Simulation summary

Si dangling bond bonded to two O atoms and one Si atom near the interface between SiO2 and Si(001) in model 2, a-SiO2, 0.9 Å from interface 1, E_F at Si VBM, chemical potential from the H2 molecule | DFT (r2SCAN) (remark: one site in one model; the defect moves or rebonds away from this site; not checked against measurements) | E_form(q = +1) with respect to the H-passivated site: -0.11 eV
an O dangling bond (backed by one Si) near the interface of SiO2 on the polar faces of 4H-SiC, 3.3 Å into the amorphous SiO2 from interface 1, the Si face, (0001), of 4H-SiC against SiO2, Fermi level at the VBM of 4H-SiC, against H2 molecules | hybrid DFT (HSE06) (remark: one site in one model; not checked against measurements) | E_form(q = 0) with respect to the H-passivated site: 3.27 eV | E_form(q = -1) with respect to the H-passivated site: 4.36 eV
a Si dangling bond (backed by three Si) near the interface of Al-doped HfO2/SiO2 on Si(001), 0.7 Å into the Si from interface 1, the upper (001) face of Si against SiO2, Fermi level at the VBM of Si, against H2 molecules | DFT (r2SCAN) (remark: one site in one model; not checked against measurements) | E_form(q = +1) with respect to the H-passivated site: 1.20 eV | E_form(q = 0) with respect to the H-passivated site: 1.05 eV | E_form(q = -1) with respect to the H-passivated site: 1.64 eV
N-Si2Ga dangling bond near the polar Al0.25Ga0.75N/Si3N4 interfaces, 1.4 Å into the amorphous Si3N4 from interface 1, the metal face, (0001), of Al0.25Ga0.75N against Si3N4, Fermi level at the VBM of Al0.25Ga0.75N, against H2 molecules | HISS (remark: one site in one model; not checked against measurements) | E_form(q = 0) with respect to the H-passivated site: 2.82 eV | E_form(q = -1) with respect to the H-passivated site: 3.98 eV
a Si dangling bond (backed by three N) near the interface of SiO2 on Si3N4, 2.0 Å into the amorphous Si3N4 from interface 1, Fermi level at the VBM of amorphous Si3N4, against H2 molecules | HISS (remark: one site in one model; not checked against measurements) | E_form(q = +1) with respect to the H-passivated site: 0.40 eV | E_form(q = 0) with respect to the H-passivated site: 1.91 eV | E_form(q = -1) with respect to the H-passivated site: 5.33 eV
N3≡Si• dangling bond near the Si3N4/GaN polar-face interfaces, 5.1 Å into the amorphous Si3N4 from interface 2, the N face, (000-1), of GaN against Si3N4, Fermi level at the VBM of GaN, against H2 molecules | DFT (r2SCAN) (remark: one site in one model; not checked against measurements) | E_form(q = +1) with respect to the H-passivated site: 0.71 eV | E_form(q = 0) with respect to the H-passivated site: 1.69 eV | E_form(q = -1) with respect to the H-passivated site: 4.09 eV
SiO2 on Si0.5Ge0.5(001) strained to Si, Si dangling bond (backed by two Si and one Ge, a centre of the Pb family) near the interface, 0.9 Å into the Si0.5Ge0.5 from interface 1, Fermi level at the VBM of Si0.5Ge0.5, against H2 molecules | DFT (r2SCAN) (remark: one site in one model; not checked against measurements) | E_form(q = 0) with respect to the H-passivated site: 1.09 eV | E_form(q = -1) with respect to the H-passivated site: 1.19 eV
three-Hf-backed O dangling-bond trap near the amorphous HfO2/single-layer MoS2 interface, 1.5 Å into the amorphous HfO2 from interface 2, Fermi level at the VBM of monolayer MoS2, against H2 molecules | HISS (remark: one site in one model; not checked against measurements) | E_form(q = 0) with respect to the H-passivated site: 2.83 eV | E_form(q = -1) with respect to the H-passivated site: 3.23 eV